YAgSSe (space group Cmm2) / HSE06 / calculated widest gap near the Fermi level: 1.861 eV / calculated gap between filled and empty levels: 1.861 eV
HfTiSSe3, Ga substituting for Ti in a sheet, 1 in 6 / r²SCAN / lattice constant a: 3.685 Å / lattice constant b: 6.260 Å / height between the outermost atoms: 3.359 Å / mean distance from the doped site to its 6 nearest neighbours: 2.760 Å / change in area per atom: 0.507 %
EuPt2Si2 (space group C2/m), As on the Si site, 1 in every 12 substituted / HSE06 / substitution energy: 0.2 eV
Sr2Cd11C13N26 (space group P-1), near configuration / HSE06 / shortest distance between the two Sr atoms: 3.774 Å
(100)-oriented In4SbSe3 surface (space group I4/mmm), thickness t = 11.8 Å / LDA / work function: 4.5 eV
Y2Pd6B (space group P4/mmm) / r²SCAN / lattice constant a: 4.275 Å / lattice constant c: 8.028 Å
(010)-oriented Ni5Si surface (space group Cmmm), thickness t = 20.4 Å / PET-OMat-S (machine-learned potential) / surface energy: 2.4 J/m2
Y4Ni2InSn4 (space group P-1), neutral Sn-site vacancy (3-fold site), 33-atom cell, chemical potentials of the pure elements / SOGGA11 (remark: doubtful: it includes the strain energy of another functional's geometry) / formation energy: 2.5 eV
Mg2Rh5GaB2 (space group P4/mbm), Cl on the B site, 1 in every 8 substituted / GGA-PBEsol / density of states within about 0.4 eV of the Fermi level: 0.303 states/eV per atom
(100)-oriented IrRh2Co4 surface (space group C2/m), thickness t = 8.5 Å / HSE06 / density of states within about 0.2 eV of the Fermi level: 0.374 states/eV per atom / spin polarisation near the Fermi level: -30.35 % / largest spin moment on one atom: 2.355 μB
Hf5ZrZn2O2 (space group Amm2) / r²SCAN / mean distance from Hf to its 2 nearest neighbours: 2.260 Å
MgZn2F6 (space group P-31m) / HSE06 / calculated band gap: 7.0 eV
(10-10)-oriented thallium nitrite surface (space group P3_121), thickness t = 15.9 Å / HSE12s (remark: doubtful: the cells may differ in a second way, such as a distortion that only some of them made, so their differences needn't come from the stated change) / ionization potential: 6.3 eV
Rb2VCl4Br2 (space group I4/mmm), (100) surface, 10.6 Å film / HISS / ionization potential: 8.0 eV
(11-20)-oriented Zr2GaC surface (space group R3m), thickness t = 4.9 Å / HISS / work function: 3.2 eV
ditungsten carbide (space group P-31m), Mo on the W site, 1 in every 18 substituted / r2SCAN+rVV10 / density of states within about 0.4 eV of the Fermi level: 0.527 states/eV per atom